Simulation summary

IrPdPt [P3m1, No. 156]; r2SCAN; unscreened Drude plasma frequency ħω_p: 7.00 eV; lowest bare plasma energy over all polarisations: 6.43 eV; −Re(ε)/Im(ε) at a wavelength of 633 nm: 1.2; solar absorptance at zero transmittance: 18 %; luminous transmittance of a 10 nm thick film: 16 %; energy width ΔE of the hyperbolic window: 0.00 eV
YPt4Ga2 [P4_2/mnm, No. 136]; r2SCAN; unscreened Drude plasma frequency ħω_p: 4.43 eV; lowest bare plasma energy over all polarisations: 3.35 eV; lowest-energy plasmon: 14.88 eV; −Re(ε)/Im(ε) at a wavelength of 633 nm: 0.04; solar absorptance at zero transmittance: 41 %; luminous transmittance of a 10 nm thick film: 22 %
Zr2MnFe [P4/mmm, No. 123]; r2SCAN; unscreened Drude plasma frequency ħω_p: 5.35 eV; lowest bare plasma energy over all polarisations: 5.11 eV; lowest-energy plasmon: 16.72 eV; solar absorptance at zero transmittance: 43 %; luminous transmittance of a 10 nm thick film: 30 %; energy width ΔE of the hyperbolic window: 0.00 eV
L12 TiAl3 [Pm-3m, No. 221]; r2SCAN; unscreened Drude plasma frequency ħω_p: 5.99 eV; lowest-energy plasmon: 16.77 eV; solar absorptance at zero transmittance: 41 %; luminous transmittance of a 10 nm thick film: 25 %; average interband ε₂ between 800 and 2500 nm: 25
Ca2Sc2Bi2P [I4/mmm, No. 139]; r2SCAN+rVV10; unscreened Drude plasma frequency ħω_p: 2.29 eV; lowest bare plasma energy over all polarisations: 0.90 eV; lowest-energy plasmon: 13.52 eV; solar absorptance at zero transmittance: 61 %; luminous transmittance of a 10 nm thick film: 37 %; energy width ΔE of the hyperbolic window: 0.20 eV
MgFeGa [P4/nmm]; r2SCAN; unscreened Drude plasma frequency ħω_p: 5.52 eV; lowest bare plasma energy over all polarisations: 5.10 eV; lowest-energy plasmon: 14.72 eV; −Re(ε)/Im(ε) at a wavelength of 633 nm: 0.30; solar absorptance at zero transmittance: 37 %; luminous transmittance of a 10 nm thick film: 31 %
Au6In2Sn [C2/m]; r2SCAN; unscreened Drude plasma frequency ħω_p: 6.78 eV; lowest bare plasma energy over all polarisations: 5.64 eV; lowest-energy plasmon: 10.20 eV; −Re(ε)/Im(ε) at a wavelength of 633 nm: 0.63; solar absorptance at zero transmittance: 26 %; luminous transmittance of a 10 nm thick film: 23 %
Pd2HfSb [P6_3/mmc, No. 194]; r2SCAN; unscreened Drude plasma frequency ħω_p: 3.75 eV; lowest bare plasma energy over all polarisations: 2.25 eV; lowest-energy plasmon: 13.49 eV; solar absorptance at zero transmittance: 51 %; luminous transmittance of a 10 nm thick film: 25 %; energy width ΔE of the hyperbolic window: 0.00 eV
Zr3NiRhAuZn3 [P-6, No. 174]; r2SCAN; unscreened Drude plasma frequency ħω_p: 3.20 eV; lowest bare plasma energy over all polarisations: 2.55 eV; lowest-energy plasmon: 13.89 eV; solar absorptance at zero transmittance: 42 %; luminous transmittance of a 10 nm thick film: 16 %; energy width ΔE of the hyperbolic window: 0.00 eV
TaMn2Ga5 [I4/mmm, No. 139]; r2SCAN; unscreened Drude plasma frequency ħω_p: 3.83 eV; lowest bare plasma energy over all polarisations: 3.40 eV; lowest-energy plasmon: 16.20 eV; solar absorptance at zero transmittance: 44 %; luminous transmittance of a 10 nm thick film: 19 %; energy width ΔE of the hyperbolic window: 0.00 eV
Ba3AgAs4 [Immm, No. 71]; r2SCAN+rVV10; unscreened Drude plasma frequency ħω_p: 1.76 eV; lowest bare plasma energy over all polarisations: 0.60 eV; lowest-energy plasmon: 10.12 eV; solar absorptance at zero transmittance: 67 %; luminous transmittance of a 10 nm thick film: 54 %; energy width ΔE of the hyperbolic window: 0.25 eV
SrAuIn2 [P2_1/m, No. 11]; r2SCAN; unscreened Drude plasma frequency ħω_p: 3.60 eV; lowest bare plasma energy over all polarisations: 2.75 eV; lowest-energy plasmon: 10.53 eV; −Re(ε)/Im(ε) at a wavelength of 633 nm: 0.12; solar absorptance at zero transmittance: 39 %; luminous transmittance of a 10 nm thick film: 20 %